Calculated properties

We ran PET-OMat-S (machine-learned potential) on In2Sc2YN5 [R3m, no. 160] and found that its formation energy is -1.01 eV per atom.
When Sn2LaRbS6 [P4/mmm, no. 123] is calculated with r²SCAN (remark: doubtful: it includes the strain energy of another functional's geometry), the formation energy is -1.02 eV per atom.